Simulation summary

Ti2Mg (I4/mmm) by hybrid DFT (HSE06) => formation energy per atom 0.02 eV per atom
BaLaAuTe3 (P2_1/m) by DFT-PBEsol => formation energy per atom -1.27 eV per atom
In2Ga2AlAs5 (I-4m2) by PET-OMat-S (machine-learned potential) => formation energy per atom -0.31 eV per atom
Li2NbPO6 (R-3) by DFT (LDA) (remark: doubtful: it includes the strain energy of another functional's geometry) => formation energy per atom -2.68 eV per atom
Zr2Hf2CoIrSi4 (C222) by BEEF-vdW => formation energy per atom -0.55 eV per atom
GaAl2BSb4 (Pm) by DFT (r2SCAN) => formation energy per atom -0.02 eV per atom
K2SnSTe2 (P3m1) by DFT-PBEsol => formation energy per atom -0.59 eV per atom
tungsten(III) oxide (W2O3) (P6_3/mmc) by HSE06+D3(BJ) => formation energy per atom -0.89 eV per atom
YNi3Ga2 (Cmmm) by DFT-PBEsol => formation energy per atom -0.56 eV per atom
SrCaSn3O8 (Cm) by hybrid DFT (HSE06) => formation energy per atom -2.15 eV per atom
PbRe2O6 (P-31m) by hybrid DFT (HSE06) => formation energy per atom -1.34 eV per atom
Zn3STe2 (Imm2) by AM05 => formation energy per atom -0.48 eV per atom